c-BAs, Ag_B; DD-RSH-CAM; nearest-neighbour Ag–As distance, charge state +1 2.34 angstrom; displacement of Ag from the lattice site in charge state +1 0.09 angstrom; nearest-neighbour Ag–As distance, charge state 0 2.32 angstrom; displacement of Ag from the lattice site in charge state 0 0.07 angstrom; nearest-neighbour Ag–As distance, charge state -1 2.33 angstrom; displacement of Ag from the lattice site in charge state -1 0.08 angstrom